| Formula | Space group | System | Theory | Computed bandgap [eV] |
|---|---|---|---|---|
| KBF4 | Pnma | - | r²SCAN | 8.56 |
| CrVO3F | P1 | - | r2SCAN+U | 0.66 |
| Cs2AgH | R-3m | - | HSE06 | 1.51 |
| ZrGeSb | P4/nmm | - | r²SCAN | 0.00 |
| BiOsTcO6 | P312 | - | r²SCAN | 1.10 |
| RbCdSb | P4/nmm | - | HSE06 | 0.14 |
| Cu2GaSe2I | P-4m2 | - | HSE06 | 0.98 |
| Cs4Hf3Se14 | C2/c | - | HSE06 | 2.48 |
| K2TlCl3 | Immm | - | HSE06 | 4.82 |
| PbBi2O4Cl | P4/mmm | - | HSE06+D3 | 0.00 |
| scheelite-type RbReO4 | - | - | evGW0 | 7.82 |
| perovskite KMgF3 | Pm-3m | - | GW (G0W0@r2SCAN) | 12.42 |
| Pt2Te3 | Pmmn | - | optB86b-vdW | 0.00 |
| Rb7Br9 | P2/m | start: HSE06 | GW (G0W0@HSE06) | 4.79 |
| LiMgAlF6 | P2 | - | r²SCAN | 8.85 |
| Cs3Rb3Au2(N3)4 | C2/m | - | HSE06 | 1.02 |
| SrGeB2Se6 | P1 | - | HSEsol | 2.58 |
| CdXe2Br2 | R-3m | - | r2SCAN+D4 | 3.86 |
| RbY2CuS6 | C2/m | - | HSE06 | 1.44 |
| ZnNi6O8 | Cmmm | - | r2SCAN+U | 0.48 |
| NaBiP2S6 | R3 | - | HSE06 | 2.65 |
| Y3RhTe4 | R3m | - | HSE06 | 0.83 |
| Li2ZnSiSe4 | Pc | - | HSEsol | 3.72 |
| NaAl(CO3)(OH)2 | Imma | - | r²SCAN | 5.81 |